## Ag1 In1 Y2 (#123)
r2SCAN results
Im ε_inter at ħω = 3 eV: 12
Im ε_inter at ħω = 5 eV: 5.2

## Ga2 Mo1 Ru3 (#123)
r2SCAN results
Im ε_inter at ħω = 0.5 eV: 24
Im ε_inter at ħω = 0.75 eV: 15
Im ε_inter at ħω = 1 eV: 16
Im ε_inter at ħω = 1.25 eV: 22
Im ε_inter at ħω = 1.5 eV: 23
Im ε_inter at ħω = 2 eV: 26